Q: What does HSE06 on r2SCAN geometries give for an In atom (bonded to 5 O; 3.83 Å from the defect) at an O vacancy holding two H (charge 0; as two H on metals; the missing O was bonded to 1 Ga and 2 Zn; nearest metals Zn at 1.7 Å, Ga at 2.2 Å, Zn at 2.6 Å, Zn at 3.3 Å and Ga at 3.7 Å) in low-density amorphous structure of InGaZnO₄ at 5.53 grams per cubic centimetre (remark: such values missed their lab check, which had only other elements; a learned potential made the glass; includes a lasting rearrangement of the glass)?
A: The nuclear quadrupole interaction constant C_Q(¹¹⁵In) is 189 MHz.